1. Mo impurity at the Σ9 (221)[1-10] symmetric tilt grain boundary in face-centered cubic Ir, on the Ir site under the strongest compression, 1 solute/0.89 nm²: r²SCAN (remark: this method missed its lab check) energy change on moving the solute from a substitutional site in bulk Ir to the segregation site 0.10 eV